Zn-site Mg complexed with Zn-site Si (Mg(Zn)–Si(Zn)) in wurtzite zinc oxide (net charge +2 e) was studied in DFT (r2SCAN) (remark: such values missed their lab check, which had only other elements), where its average change in zinc 2p binding energy from its perfect-crystal value for 2 atoms 2.8 Å from the defect center (initial-state approximation) equals 1.10 eV, its average change in zinc 2p binding energy from its perfect-crystal value for 2 atoms 2.9 Å from the defect center (initial-state approximation) equals 1.15 eV, its average change in zinc 2p binding energy from its perfect-crystal value for 2 atoms 4.3 Å from the defect center (initial-state approximation) equals 0.57 eV and its average change in zinc 2p binding energy from its perfect-crystal value for 2 atoms 4.6 Å from the defect center (initial-state approximation) equals 0.56 eV.

Within DFT (r2SCAN), O-site N complexed with a missing O atom (N(O)–V(O)) in IGZO (InGaZnO4) in P2/m (Ga and Zn in ordered rows, defect charge -1, first O site: O–Ga 1.88–2.15 Å (×2), O–Zn 1.97 Å (×2), second O site: O–Ga 1.90 Å (×2), O–Zn 1.99–2.34 Å (×2)) (remark: such values missed their lab check, which had only other elements) is found to have a Zn 2p EB(defective) − EB(pristine) in the initial-state picture for an atom 1.5 Å from the defect centre of 0.14 eV, a Ga 2p EB(defective) − EB(pristine) in the initial-state picture for an atom 1.7 Å from the defect centre of -0.57 eV, a Ga 2p EB(defective) − EB(pristine) in the initial-state picture for an atom 2.5 Å from the defect centre of -0.31 eV, a Zn 2p EB(defective) − EB(pristine) in the initial-state picture for an atom 2.6 Å from the defect centre of 0.42 eV, a Ga 2p EB(defective) − EB(pristine) in the initial-state picture for an atom 2.8 Å from the defect centre of -0.52 eV and a Zn 2p EB(defective) − EB(pristine) in the initial-state picture for an atom 2.8 Å from the defect centre of -0.38 eV.